[r2SCAN meta-GGA] Sc3GeN (P4/mbm), (100) surface, 9.1 Å film: WF = 2.59 eV
[HSE06 hybrid DFT] Co2Pt3 (I4/mmm), (110) surface, 3.8 Å film (remark: doubtful): WF = 5.15 eV
[r2SCAN meta-GGA] Ti2GaC MAX phase (P63/mmc), (11-20) surface, 4.6 Å thick: WF = 3.66 eV
[r2SCAN meta-GGA] titanium niobium aluminum nitride (TiNbAlN) (P-6m2), (11-20) surface, 6.0 Å thick: WF = 3.45 eV
[r2SCAN+D3(BJ)] Cu-Al compound Cu7Al6 (R-3m), (10-11) surface, 8.3 Å thick: WF = 4.63 eV
[DFT-LDA] Mg-Ti-Ir-Al compound MgTiIrAl (F-43m), (110) surface, 17.5 Å thick: WF = 4.26 eV
[vdW-DF] Nb2W, (001) film, about 10 Å thick, with Mo for the outermost Nb: WF = 3.38 eV
[r2SCAN+SOC] Y-Hg compound YHg3 (P63/mmc), (0001) surface, 9.7 Å thick: WF = 3.95 eV
[r2SCAN meta-GGA] strontium indium phosphide (SrInP) (P4/nmm), (100) surface, 8.6 Å thick: WF = 3.38 eV
[r2SCAN meta-GGA] Sc2Ni2Si (C2/c), (010) surface, 10.0 Å film: WF = 3.71 eV
[r2SCAN+SOC] La2AgSi3 (P-6m2), (11-20) surface, 6.3 Å film: WF = 3.75 eV
[r2SCAN meta-GGA] Hf-Pt-Pd compound HfPt3Pd4 (Immm), (100) surface, 9.8 Å thick: WF = 4.92 eV
[rev-vdW-DF2] V4SnC2Se (P-6m2), (11-20) surface, 6.2 Å film: WF = 4.40 eV
[DFT (PBEsol)] Mg-Pd compound Mg3Pd, (11-20) slab, film thickness ~12 Å: WF = 3.87 eV
[r2SCAN+SOC] Pt-Pd-Cu compound Pt2Pd3Cu (P4/mmm), (110) surface, 7.8 Å thick: WF = 5.18 eV
[r2SCAN meta-GGA] Ta2NiGe (P21/m), (010) surface, 7.2 Å film: WF = 4.36 eV